Simulation summary

Crystal & Symmetry & System & Method & Remark & Result \\
\hline
PdPtGe & P3m1, #156 & - & r²SCAN & - & volume 16.2 Å³/atom \\
(001) Ba₂MgO₃ surface & C2/c, #15 & 6.2 Å film & r²SCAN & - & ionization potential 4.24 eV \\
Ga₃Al₃PAs₅ & Pm, #6 & - & r²SCAN & - & lattice constant a 6.900 Å; lattice constant b 3.988 Å; lattice constant c 9.761 Å \\
RaB₂SnO₆ & R-3, #148 & S_O, 1 in 18 & HSE06 & - & lattice constant a 5.118 Å; lattice constant c 18.42 Å; mean distance from the doped site to its nearest neighbour 1.854 Å; change in volume per atom 4.221 % \\
BaCuSn & P6₃/mmc, #194 & neutral V_Sn, 24-atom cell, from the pure elements & WC & doubtful: it includes the strain energy of another functional's geometry & formation energy 2.31 eV \\
purple plague (AuAl₂) & Fm-3m, #225 & Ti_Au, 1 in 8 & MVS & - & density of states within about 0.4 eV of the Fermi level 0.316 states/eV per atom \\
(11-20) Mg₄Ag₃Ge surface & R-3m, #166 & 4.7 Å film & HSE06 & - & density of states within about 0.2 eV of the Fermi level 0.331 states/eV per atom \\
(10-10) TiCoSn surface & P6₃/mmc, #194 & 11.4 Å film & PBEsol & - & density of states within about 0.2 eV of the Fermi level 1.140 states/eV per atom \\
Y5P4Sb & R-3m & - & r²SCAN & - & density of states within about 0.4 eV of the Fermi level 0.141 states/eV per atom \\
(11-20) Mg₃Y₄Bi surface & R-3m, #166 & 10.6 Å film & PBEsol & - & density of states within about 0.2 eV of the Fermi level 1.063 states/eV per atom \\
NbMo₁₅ & Pm-3m, #221 & neutral V_Mo (site 3 of 4), 32-atom cell, Mo-rich & r²SCAN+D3(BJ)-ATM & - & formation energy 3.63 eV \\
Mg2Co3Ga & P63/mmc & - & PET-OMat-S (machine-learned potential) & without LO-TO splitting & highest zone-center phonon 307 cm-1 \\